First-principles data

1. Cu$_{2}$ZnSnS$_{2}$Se$_{2}$ (P1, No. 1), ordered P1 structure with 67% unlike-atom pairs: PET-OMat-S (machine-learned potential) energy relative to the C2 ordering -1.295 meV atom⁻¹
2. Cu$_{7}$Sn (Fm-3m, No. 225): vdW-DF2 average DOS within approximately ±0.2 eV of the Fermi level 0.283 states/eV per atom, modulus of rigidity (Hill average) 28.26 GPa, Young's modulus (Voigt–Reuss–Hill average) 77.79 GPa, elastic stiffness coefficient c$_{11}$ 121.1 GPa, elastic stiffness coefficient c$_{12}$ 96.60 GPa, elastic stiffness coefficient c$_{44}$ 48.93 GPa
3. BaLaNO (Pca2$_{1}$, No. 29): GW (G0W0 from PBEsol) calculated minimum direct energy gap 1.671 eV
4. TiRhCoTl (F-43m, No. 216): DFT (PBEsol) volume 14.9 Å³/atom
5. HfTa$_{3}$ (Fm-3m, No. 225): HSE06 hybrid DFT formation energy from the elements 0.13 eV per atom
6. InGaAl2Sb4 (indium gallium aluminum antimonide) (R3m): rSCAN volume 30.8 Å³/atom
7. FeTi$_{2}$Si$_{2}$ (Immm, No. 71): r2SCAN meta-GGA average DOS within approximately ±0.2 eV of the Fermi level 0.685 states/eV per atom
8. InMn$_{2}$Rh$_{3}$ (P4/mmm, No. 123): MS1 reflectance R at λ = 589 nm 53.39 %, 589 nm extinction coefficient 3.070, refractive index n (λ = 193 nm) 1.280, 193 nm extinction coefficient 1.693
9. BiN9 (R-3): DFT-LDA directional harmonic mean hole mass ⟨1/m$_{h}$*⟩⁻¹ 2.358 mₑ
10. Ti$_{6}$Y$_{2}$N (P-3m1, No. 164), constrained to the Ti$_{6}$In$_{2}$N lattice: DFT (PBEsol) (remark: doubtful: the average over energy may be far from the value at the Fermi level itself, and can even change the other way) average DOS within approximately ±0.2 eV of the Fermi level 1.067 states/eV per atom
11. C10H10F6IN2P (C2/m): PET-MAD-S 1.6+D3(BJ) (machine-learned potential) formation energy from the elements -0.72 eV per atom
12. carbon ditelluride (Pbcn, No. 60), at a pressure of 1 GPa: TASK (remark: doubtful) effective mass of electrons 0.59 mₑ
13. Tl$_{2}$MnSiS$_{4}$ (I-42m, No. 121), constrained to the Tl$_{2}$MnSiSe$_{4}$ lattice: r²SCAN+rVV10 effective mass of electrons 0.34 mₑ
14. Ni$_{2}$CuAl$_{4}$ (R3m, No. 160): DFT (PBEsol) formation energy from the elements -0.19 eV per atom
15. TaNi6Cd (P4/mmm), -3% biaxial strain in the (001) plane: HSE06 hybrid DFT average DOS within approximately ±0.2 eV of the Fermi level 0.232 states/eV per atom
16. perovskite SrVO$_{3}$, shear strain of +6.75% between the [110] and [001] directions: r²SCAN+SOC average DOS within approximately ±0.2 eV of the Fermi level 0.295 states/eV per atom, maximum spin magnetic moment on a single atom 1.008 Bohr magnetons, maximum on-site orbital magnetic moment (absolute value) 0.020 Bohr magnetons
17. TiRu$_{3}$ (Pm-3m, No. 221): HISS B$_{0}$ 298 GPa
18. Be2CuGaTe4 (I-42m): DFT (PBEsol) min. optical phonon freq. at Γ (imag. as negative) 73.25 cm^-1, mean high-frequency relative permittivity 9.911, long-wavelength refractive index n$_{∞}$ averaged over polarisation directions 3.148
19. Y$_{4}$N$_{2}$STe$_{2}$ (C2/m, No. 12), uniaxial [001] strain of +0.8%: HSE06 hybrid DFT volume 24.1 Å³/atom
20. CuTiNS (R-3m): DFT (PBEsol) average DOS within approximately ±0.2 eV of the Fermi level 0.183 states/eV per atom
21. LaAg$_{7}$O$_{12}$ (Im-3, No. 204): HSE06 hybrid DFT average DOS within approximately ±0.4 eV of the Fermi level 0.207 states/eV per atom
22. VSn (P6/mmm), +1% biaxial strain in the (10-10) plane: DFT (PBEsol) average DOS within approximately ±0.2 eV of the Fermi level 0.840 states/eV per atom, E(ε) − E(0) 2.739 meV atom⁻¹, mean in-plane stress (negative in compression) 2.288 GPa
23. Nb8Cu (I4/mmm): PET-OMat-S (machine-learned potential) formation energy from the elements 0.04 eV per atom
24. AuBiAs (P2$_{1}$3, No. 198): DFT-LDA volume 23.0 Å³/atom